Computed values

SOGGA11 run on nickel orthovanadate in Cmce, Pt_Ni (site 2 of 2), site fraction 1/6 (remark: doubtful: it includes the strain energy of another functional's geometry) finished: ΔE_sub = 2.47 eV
r2SCAN+D3(BJ)-ATM run on tristrontium silicate in P4/ncc, H_O (5-fold site), site fraction 1/20 finished: ΔE_sub = 6.56 eV
DFT-PBEsol run on WAl5 in P6322, Au_Al (site 1 of 3), site fraction 1/30 finished: ΔE_sub = 0.82 eV
DFT-HSE06 run on AgSn2 in I4/mmm, Ga substituting for Sn, 1 in 18 finished: ΔE_sub = 0.05 eV
DFT-HSE06 run on Hf2InN in R-3m, P_N, site fraction 1/7 finished: ΔE_sub = 1.77 eV
DFT (LDA) run on ordered In0.6Ga0.4As0.2Sb0.8 in C2, Cd_Ga (site 2 of 2), site fraction 1/6 (remark: doubtful: it includes the strain energy of another functional's geometry) finished: ΔE_sub = 0.51 eV
DFT-HSE06 run on Ta2CuAl5 in P4/mmm, Au substituting for Cu, 1 in 4 (remark: doubtful: it includes the strain energy of another functional's geometry) finished: ΔE_sub = 0.31 eV
r2SCAN+SOC run on Ti3Si in Cmcm, As_Si, site fraction 1/8 (remark: doubtful: it includes the strain energy of another functional's geometry) finished: ΔE_sub = -0.61 eV